Calculated properties

Q: What does HSE06 on r²SCAN geometries give for a Zn atom (bonded to 4 O; 3.83 Å from the defect) at an O vacancy (charge 0; the missing O was bonded to 4 Zn; nearest metals Zn at 1.6 Å, Zn at 1.8 Å, Zn at 1.8 Å, Zn at 2.2 Å and Zn at 2.7 Å) in a-In-Zn-O (cation ratio In:Zn = 1:5) (remark: such values missed their lab check; a learned potential made the glass; it may ionize in a larger cell)?
A: The ⁶⁷Zn C_Q is 16.4 MHz.

Task: estimate the DFT (r2SCAN) result for a Zn atom (bonded to 4 O and 1 H; to 4 O without the defect; 1.74 Å from the defect) at an O vacancy holding two H (charge +2; as one H on metal and a hydroxyl; the missing O was bonded to 3 In and 1 Zn; nearest metals Zn at 1.7 Å, In at 2.0 Å, In at 2.6 Å, In at 3.0 Å and In at 3.6 Å) in a-In-Zn-O (cation ratio In:Zn = 1:3) (remark: such values missed their lab check; a learned potential made the glass).
Answer: ⁶⁷Zn C_Q 20.9 MHz and asymmetry parameter of the nuclear quadrupole interaction 0.47

Task: estimate the DFT (r2SCAN) result for a Zn atom (bonded to 4 O; 3.94 Å from the defect) at an O vacancy holding one H (charge +1; as H on metal; the missing O was bonded to 1 Ga and 3 Zn; nearest metals Ga at 1.7 Å, Zn at 2.0 Å, Zn at 2.3 Å, Zn at 2.4 Å and Zn at 3.4 Å) in a-Ga-Zn-O (cation ratio Ga:Zn = 1:5) (remark: such values missed their lab check; a learned potential made the glass).
Answer: ⁶⁷Zn C_Q -19.3 MHz and asymmetry parameter of the nuclear quadrupole interaction 0.48

Q: What does HSE06 on r²SCAN geometries give for a Zn atom (neighbours O at 1.95, 1.99 and 2.04 Å; H at 1.64 Å; nearest metal Zn at 2.84 Å; 1.64 Å from the defect) at interstitial H (charge -1; as H on metal; nearest metals Zn at 1.6 Å, Ga at 1.8 Å, Zn at 2.4 Å, Ga at 3.0 Å and Zn at 3.1 Å) in a-Ga-Zn-O (cation ratio Ga:Zn = 1:1) (remark: such values missed their lab check; a learned potential made the glass; usually not the lowest form at this charge)?
A: The ⁶⁷Zn C_Q is 17.3 MHz and the asymmetry parameter of the nuclear quadrupole interaction is 0.30.

Q: What does LAK on r²SCAN geometries give for a Zn atom (bonded to 4 O; 3.30 Å from the defect) at interstitial H (charge -1; as a hydroxyl; nearest metals Zn at 2.3 Å, Zn at 2.4 Å, Zn at 2.4 Å, Zn at 2.7 Å and Ga at 2.9 Å) in a-Ga-Zn-O (cation ratio Ga:Zn = 1:2) (remark: such values missed their lab check; a learned potential made the glass; it may ionize in a larger cell; metals trap two of the electrons, and in HSE06 such forms are almost never as stable as charge +1; includes a lasting rearrangement of the glass)?
A: The ⁶⁷Zn C_Q is 24.4 MHz.

Q: What does r²SCAN with semicore states give for a Zn atom (bonded to 5 O at 1.96 to 2.19 Å) in non-crystalline In–Ga–Zn oxide with [In]:[Ga]:[Zn] = 2:1:3 (pristine, quenched model 5) (remark: such values missed their lab check; a learned potential made the glass)?
A: The ⁶⁷Zn C_Q is 7.4 MHz.